When monoclinic Cu₂CdGeSe₃S (space group Cm) is calculated with DD-r2SCANH with spin-orbit coupling, the computed band gap is 0.81 eV.
When trigonal LiAlP₂S₆ (space group P3̄1c) is calculated with HSE06+D3, the computed band gap is 3.68 eV.
We ran HSE06 on hexagonal RaHfSe₃ (radium hafnium selenide) (space group P6₃/mmc) and found that its computed band gap is 0.37 eV.
We ran HSE06 on monoclinic Tl₄Si₂Te₅Se (space group P2₁) and found that its computed band gap is 1.06 eV.
We ran GW (G₀W₀@HSE06) on monoclinic Sb₃Se₂ (space group C2/m) (start: HSE06) and found that its computed band gap is 0.50 eV.
We ran r2SCAN+U on tetragonal AgPb₂Ni₂V₃O₁₂ (space group I4₁/acd) and found that its computed band gap is 2.40 eV.
When BiAuP2S6 (space group R3) is calculated with r2SCAN, the computed band gap is 2.23 eV.
When orthorhombic caesium orthovanadate (space group Pmmn) is calculated with r2SCAN, the computed band gap is 4.20 eV.
We ran HSE06 on orthorhombic Ge₃P₄ (space group Pnma) and found that its computed band gap is 1.20 eV.
We ran HSE06 on rhombohedral CaHf(BO₃)₂ (space group R3̄) and found that its computed band gap is 6.99 eV.
When AlSbO4 (space group Pbcn) is calculated with HSE06, the computed band gap is 3.34 eV.
We ran HSE06 on Th2Pa2O9 (space group P-3m1) and found that its computed band gap is 4.66 eV.
When orthorhombic Ba₃GeO₄ (space group Pmn2₁) is calculated with HSE06, the computed band gap is 3.50 eV.
When monoclinic Sr₄Mg₈In₃Ga₃Al₂N₁₆ (space group Pm) is calculated with r2SCAN, the computed band gap is 1.93 eV.
When hexagonal CrMoSe₂S₂ (space group P6̄m2) is calculated with r2SCAN+rVV10, the computed band gap is 0.29 eV.
We ran HSE06 on monoclinic Se₁₁S (space group C2) and found that its computed band gap is 1.66 eV.